Simulation summary

Compound	Symmetry	Case	measured	Theory	Result
L12 Ag$_{3}$In	-	-	-	LDA	lowest optical phonon frequency at Γ (imaginary shown as negative) 106.7 cm-1
PtRb₂Cl₆	Fm-3m, no. 225	same cell size and shape as K₂PtCl₆	-	LDA	calculated direct gap E$_{g}$,dir 1.441 eV
LaYAl$_{2}$O$_{6}$	#123	uniaxial [001] strain of +1.6%, laterally clamped	-	PBEsol	ΔE vs. the undeformed cell 2.748 meV/atom; uniaxial stress (tension positive) 5.650 GPa
LAO	#140	applied [110]–[001] shear of +4.5%	unstrained LaAlO3 (perovskite): band gap = 5.6 eV (d-state bandgap)	PBE0@PBE	calculated E$_{gap}$ 6.10 eV